DFT results

According to BEEF-vdW on rev-vdW-DF2 geometries, an ordered monolayer of the amine C12H27N (R-NH2 → RNH2*, R = dodecyl) on unmodified AlN (10-10) surface (2.59 molecules per square nanometre, with 2 in the computational cell) (remark: not checked against measurements; protons moved, so the layer isn't quite the equation's product) has a reaction energy per molecule relative to the uncoated surface and gas-phase molecules (negative = favorable) of -3.09 eV.